Simulation summary

Q: What does r²SCAN+rVV10//rev-vdW-DF2 give for the reaction Rh(CH2CHCH2)(CO)* → Rh(CH2CHCH2)* + CO* on Si-terminated MnP-type RhSi(011) (axes b < a < c) precovered with 6.3 Cl per nm² (1.58 nm² cell) (remark: the same calculation in rev-vdW-DF2 missed its lab check on clean surfaces' barriers; the barrier may be far too high, as the path may not begin at the reactant's lowest pose)?
A: The activation barrier from the adsorbed reactant is 1.12 eV and the reverse activation barrier from the separately adsorbed products is 1.21 eV.

Task: estimate the r²SCAN-D4//ωB97X-D3(BJ) result for the ligand-exchange channel of the gas-phase Ti(CH3)Cl3 + SiH3N(CH3)2 reaction leading to Ti(N(CH3)2)Cl3 + SiH3CH3 (remark: not checked against measurements).
Answer: reaction enthalpy at 298 K -85.2 kJ/mol